First-principles data

formula; case; functional; remark; result
Ge–H bond cleavage in GeH3-H by NH2O⁻ in aqueous solution; 3 additional explicit H₂O, etchant at 1 mol L⁻¹, alternative pathway (direct, no adduct) rather than the lowest found; ωB97M-V/C-PCM//B3LYP-D4; "this method missed its lab check; ωB97M-V's barriers for Ge and SiGe are far above those from measured etch rates"; Δ‡G at 25 °C (greatest increase from the reactants or any preceding local minimum) 127.0 kJ/mol
the aqueous cleavage of the Sc-O bond of Sc(OH)2(H2O)-OSc(OH)2(H2O) (a cluster model of Sc2O3) by H3PO4; 3 further explicit waters, etchant at 1 mol/L, an alternative to the lowest path found, a path on which the metal first binds the new group; r2SCAN-D4/SMD//B3LYP-D4; "this method missed its lab check; a structure keeps a stray imaginary mode; the metal has fewer neighbors than in many solids, so may react far more easily than its film; the metal may hold too few waters; ωB97M-V's barriers on metals are below measured ones; forms with a further bridge, which can be much lower, were left out"; Δ‡G at 25 °C (greatest increase from the reactants or any preceding local minimum) 48.2 kJ/mol
the aqueous cleavage of the Ge-Si bond of GeH2(SiH3)-SiH3 (a cluster model of SiGe) by water; 2 further explicit waters, in pure water, an alternative to the lowest path found, direct path with no adduct; LC-ωPBE-D3(BJ)/SMD//B3LYP-D4; "this method missed its lab check; ωB97M-V's barriers for Ge and SiGe are far above those from measured etch rates"; Δ‡G at 25 °C (greatest increase from the reactants or any preceding local minimum) 226.6 kJ/mol
reaction in water of the HF2⁻ anion with the silicon nitride model compound SiF3-NHSiH3 to break the Si–N bond; explicit solvation by 2 further H2O, 1 mol dm⁻³ etchant, by an associative mechanism; LC-ωPBE-D3(BJ)/SMD//B3LYP-D4; "this method missed its lab check; a deeper minimum may come first, from which it would be higher; ωB97M-V's Si-N barriers are far below those from measured etch rates"; "Δ‡G at 25 °C (greatest increase from the reactants or any preceding local minimum) 34.4 kJ/mol; lg(k/s⁻¹) per bond from Eyring theory at 25 °C and c(etchant) = 1 mol/L 6.8"
Si–N bond cleavage in SiF3-NHSiH3 (silicon nitride cluster model) via acid hydrolysis with aqueous H3O⁺; A-type (associative) path, +1 explicit H2O, 1 M etchant; ωB97M-V/SMD//B3LYP-D4; "this method missed its lab check; with so few waters the barrier may be far off; ωB97M-V's Si-N barriers are far below those from measured etch rates"; "Δ‡G at 25 °C (greatest increase from the reactants or any preceding local minimum) 54.7 kJ/mol; lg(k/s⁻¹) per bond from Eyring theory at 25 °C and c(etchant) = 1 mol/L 3.2; Eyring log(k_2/M⁻¹ s⁻¹) per bond at 25 °C and infinite dilution 3.2"
the aqueous cleavage of the Si-O bond of Si(CH2Cl)(CH3)2-OSiH3 (a cluster model of a silylated oxide or low-k film) by H3PO4; 3 further explicit waters, etchant at 1 mol/L, direct path with no adduct; r2SCAN-D4/SMD//B3LYP-D4; this method missed its lab check; "Δ‡G at 25 °C (greatest increase from the reactants or any preceding local minimum) 100.7 kJ/mol; lg(k/s⁻¹) per bond from Eyring theory at 25 °C and c(etchant) = 1 mol/L -4.8"
the aqueous cleavage of the Si-C bond of Si(OH)3-CH3 (a cluster model of a low-k organosilicate) by HF2⁻; no further explicit waters, etchant at 1 mol/L, associative path; ωB97M-V/SMD//B3LYP-D4; "this method missed its lab check; B3LYP-D4 and ωB97M-V disagree, so the saddle may be misplaced; with so few waters the barrier may be far off"; "Δ‡G at 25 °C (greatest increase from the reactants or any preceding local minimum) 141.3 kJ/mol; lg(k/s⁻¹) per bond from Eyring theory at 25 °C and c(etchant) = 1 mol/L -12.0; Eyring log(k_2/M⁻¹ s⁻¹) per bond at 25 °C and infinite dilution -11.0"
etch reaction of Ge(OH)3-GeH3 with N(CH3)4⁺/OH⁻ (germanium cluster model, Ge-Ge bond breaking, aqueous); extra explicit H2O: 3, etchant: 1 mol/L, preassociated, mechanism: associative; r2SCAN-D4/SMD//B3LYP-D4; "this method missed its lab check; ωB97M-V's barriers for Ge and SiGe are far above those from measured etch rates"; "Δ‡G at 25 °C (greatest increase from the reactants or any preceding local minimum) 55.4 kJ/mol; log10 of the Eyring rate constant per bond (s⁻¹) at 25 °C and 1 M preassociated etchant 3.1"
wet-etch reaction in which aqueous HF2⁻ breaks the Ge-Ge bond of germanium modeled as a Ge(GeH3)(OH)2-GeH3 cluster; A-type (associative) path, +1 explicit H2O, 1 M etchant; ωB97M-V/C-PCM//B3LYP-D4; "this method missed its lab check; with so few waters the barrier may be far off; ωB97M-V's barriers for Ge and SiGe are far above those from measured etch rates"; "Δ‡G at 25 °C (greatest increase from the reactants or any preceding local minimum) 110.7 kJ/mol; lg(k/s⁻¹) per bond from Eyring theory at 25 °C and c(etchant) = 1 mol/L -6.6"
Si-O bond breaking by H2PO4⁻(aq) in SiO2 modeled as a Si(OSiH3)(OH)F-OSiH3 cluster; associative alternative to the lowest reaction path identified, at 1 M etchant with 3 more explicit waters; LC-ωPBE-D3(BJ)/SMD//B3LYP-D4; this method missed its lab check; Δ‡G at 25 °C (greatest increase from the reactants or any preceding local minimum) 49.1 kJ/mol
Si-H bond cleavage in Si(SiH3)3-H (Si cluster model) by aqueous F⁻; explicit solvation by 6 further H2O, 1 mol dm⁻³ etchant, by an associative mechanism; LC-ωPBE-D3(BJ)/SMD//B3LYP-D4; this method missed its lab check; "Δ‡G at 25 °C (greatest increase from the reactants or any preceding local minimum) 119.9 kJ/mol; lg(k/s⁻¹) per bond from Eyring theory at 25 °C and c(etchant) = 1 mol/L -8.2"
the aqueous cleavage of the Si-Si bond of Si(SiH3)3-SiH3 (a cluster model of silicon) by water (helped by NH3); 3 further explicit waters, etchant at 1 mol/L, an alternative to the lowest path found, associative path; r2SCAN-D4/SMD//B3LYP-D4; this method missed its lab check; Δ‡G at 25 °C (greatest increase from the reactants or any preceding local minimum) 110.7 kJ/mol
wet-etch scission of the Si-Si bond of the boron-doped silicon model cluster Si(OH)3-SiH2BH3⁻ by OH⁻; explicit solvation by 3 further H2O, 1 mol dm⁻³ etchant, by an associative mechanism; ωB97M-V/SMD//B3LYP-D4; "this method missed its lab check; continuum solvation is poor at so high a charge"; "Δ‡G at 25 °C (greatest increase from the reactants or any preceding local minimum) 80.4 kJ/mol; lg(k/s⁻¹) per bond from Eyring theory at 25 °C and c(etchant) = 1 mol/L -1.3; Eyring log(k_2/M⁻¹ s⁻¹) per bond at 25 °C and infinite dilution -0.8"
cleavage of the Cd–Te bond by HCl in water for the Cd(OH)(H2O)2-TeH cluster model of CdTe; 3 more waters included explicitly, 1 mol dm⁻³ etchant with its components already associated, metal first takes up the new ligand; ωB97M-V/C-PCM//B3LYP-D4; "this method missed its lab check; the metal has fewer neighbors than in many solids, so may react far more easily than its film; the metal may hold too few waters; ωB97M-V's barriers on metals are below measured ones"; "Δ‡G at 25 °C (greatest increase from the reactants or any preceding local minimum) 61.8 kJ/mol; log10 of the Eyring rate constant per bond (s⁻¹) at 25 °C and 1 M preassociated etchant 2.0"
oxidation of the Si–Si bond in the silicon cluster model Si(SiH3)(OH)2-SiH3 by ClO⁻ in aqueous solution; microsolvated by 3 additional waters, 1 mol/L etchant, concerted oxidation; ωB97M-V/SMD//B3LYP-D4; "this method missed its lab check; only the oxidant's O transfer was searched, and its Cl transfer may be much faster"; "Δ‡G at 25 °C (greatest increase from the reactants or any preceding local minimum) 39.6 kJ/mol; lg(k/s⁻¹) per bond from Eyring theory at 25 °C and c(etchant) = 1 mol/L 5.9; Eyring log(k_2/M⁻¹ s⁻¹) per bond at 25 °C and infinite dilution 5.9"
the aqueous oxidation of the Ge-Si bond of Ge(OH)2-Si on an edge of a ten-atom cage cut from silicon and capped with H, as on a (100) face, with Si elsewhere (a cluster model of SiGe) by HO2⁻; 3 further explicit waters, etchant at 1 mol/L, multistep oxidation; LC-ωPBE-D3(BJ)/SMD//B3LYP-D4; "this method missed its lab check; ωB97M-V's barriers for Ge and SiGe are far above those from measured etch rates"; "Δ‡G at 25 °C (greatest increase from the reactants or any preceding local minimum) 57.1 kJ/mol; lg(k/s⁻¹) per bond from Eyring theory at 25 °C and c(etchant) = 1 mol/L 2.8"
the aqueous cleavage of the Ga-N bond of Ga(OH)2(H2O)-NHGa(OH)2(H2O) (a cluster model of GaN) by oxalic acid; 3 further explicit waters, etchant at 1 mol/L, a path on which the metal first binds the new group; ωB97M-V/C-PCM//B3LYP-D4; "this method missed its lab check; rough, as its top isn't a saddle; the metal has fewer neighbors than in many solids, so may react far more easily than its film; the metal may hold too few waters; ωB97M-V's barriers on metals are below measured ones; forms with a further bridge, which can be much lower, were left out"; "Δ‡G at 25 °C (greatest increase from the reactants or any preceding local minimum) 78.0 kJ/mol; lg(k/s⁻¹) per bond from Eyring theory at 25 °C and c(etchant) = 1 mol/L -0.9"
the aqueous oxidation of the Ge-Ge bond of Ge(OH)2F-GeH3 (a cluster model of germanium) by peracetic acid; 3 further explicit waters, etchant at 1 mol/L, an alternative to the lowest path found, multistep oxidation; r2SCAN-D4/SMD//B3LYP-D4; "this method missed its lab check; ωB97M-V's barriers for Ge and SiGe are far above those from measured etch rates"; Δ‡G at 25 °C (greatest increase from the reactants or any preceding local minimum) 50.9 kJ/mol
aqueous-phase reaction of HF and H3O⁺ with the Si cluster model SiH(SiH3)(OH)-SiH3 that breaks the Si–Si bond; with 3 extra waters treated explicitly, 1 mol L⁻¹ preassembled etchant, via an associative path other than the lowest path identified; ωB97M-V/C-PCM//B3LYP-D4; this method missed its lab check; Δ‡G at 25 °C (greatest increase from the reactants or any preceding local minimum) 135.9 kJ/mol
Si-O bond breaking by HF2⁻(aq) in SiO2 modeled as a SiF3-OSiH3 cluster; explicit solvation by 3 further H2O, 1 mol/L etchant, second pathway other than the lowest identified, proceeding associatively; DLPNO-CCSD(T)/CBS//B3LYP-D4 plus ωB97M-V/SMD solvation; "this method missed its lab check; rough, as a constrained structure stands in for a saddle"; Δ‡G at 25 °C (greatest increase from the reactants or any preceding local minimum) 38.9 kJ/mol
reaction in which peracetic acid oxidizes the Si–Sn bond of the SiGeSn model cluster SiH3–SnH3 in water; 3 further explicit waters, etchant at 1 mol/L, a second alternative to the lowest path found, multistep oxidation; ωB97M-V/SMD//B3LYP-D4; "this method missed its lab check; rough, as a constrained structure stands in for a saddle"; Δ‡G at 25 °C (greatest increase from the reactants or any preceding local minimum) 111.6 kJ/mol
aqueous-phase Si–H hydrolysis of SiH2(OH)-H by H2O; competing direct path, no adduct formed, not the lowest path found, 3 extra explicit waters, pure water; LC-ωPBE-D3(BJ)/SMD//B3LYP-D4; this method missed its lab check; Δ‡G at 25 °C (greatest increase from the reactants or any preceding local minimum) 109.1 kJ/mol
reaction SiF3-OHf(OH)3 + H2O assisted by H3PO4 (aqueous Si–O cleavage, Hf silicate cluster model); associative alternative to the lowest reaction path identified, at 1 M etchant with 3 more explicit waters; r2SCAN-D4/SMD//B3LYP-D4; "this method missed its lab check; rough, as a constrained structure stands in for a saddle; the metal has fewer neighbors than in many solids, so may react far more easily than its film; the metal may hold too few waters; forms with a further bridge, which can be much lower, were left out"; Δ‡G at 25 °C (greatest increase from the reactants or any preceding local minimum) 43.9 kJ/mol
cleavage of the Ta–O bond by HF in water for the TaO(OH)2-OTaO(OH)2 cluster model of Ta2O5; 2 additional explicit waters, etchant concentration 1 mol/L, via initial coordination of the entering group to the metal; ωB97M-V/C-PCM//B3LYP-D4; "this method missed its lab check; the vibrations don't confirm a saddle; the metal has fewer neighbors than in many solids, so may react far more easily than its film; the metal may hold too few waters; ωB97M-V's barriers on metals are below measured ones; forms with a further bridge, which can be much lower, were left out"; "Δ‡G at 25 °C (greatest increase from the reactants or any preceding local minimum) 77.8 kJ/mol; lg(k/s⁻¹) per bond from Eyring theory at 25 °C and c(etchant) = 1 mol/L -0.8"